At the HSE06 level, B2CdF10Xe in P21/c, no. 14 shows a theoretical 1L band gap of 5.39 eV.
According to HSE06, RuOCl2 in Immm has a theoretical 1L band gap of 2.12 eV.
According to HSE06, S4VY in P-1, no. 2 has a theoretical 1L band gap of 2.34 eV.
At the r²SCAN+rVV10 level, AuS6Ta2 in C2/m, no. 12 shows a theoretical 1L band gap of 0.00 eV.